β-silicon nitride, point defect Cr(Si), charge +1, spin 1/2, about Cs symmetry, nucleus: N with 2 Si at 1.76 Å and 1 Cr at 1.79 Å, 1.79 Å from the atom with the most spin by HSE06 => principal component of A(¹⁴N) with the smallest absolute value 1.72 MHz, ¹⁴N HFC principal value Aii (second largest in magnitude) -7.47 MHz, ¹⁴N HFC tensor principal value of greatest magnitude -8.96 MHz, core contribution to A_iso(¹⁴N) -1.37 MHz